Simulation summary

| compound | symmetry | functional | electronic density of states N(EF) with SO coupling [per eV per atom] |
|---|---|---|---|
| orthorhombic Pd2RuTe6 | Pnnm | r²SCAN+rVV10 | 0.36 |
| Ag5AuZn4 | C2/m | r2SCAN | 0.25 |
| tetragonal PdPt4Ag4 | I4/mmm | r2SCAN | 0.66 |
| Cs2U2TiS6 | C2/m | r²SCAN+rVV10 | 0.33 |
| orthorhombic Ti2Pd5Pt | Pbam | r2SCAN | 0.29 |
| orthorhombic Sr3Pd3Sn | Cmcm | r2SCAN | 0.50 |
| orthorhombic Hf5Co2In4 | Pbam | r2SCAN | 0.22 |
| hexagonal Mg14CuBi | P-6m2 | r2SCAN | 0.38 |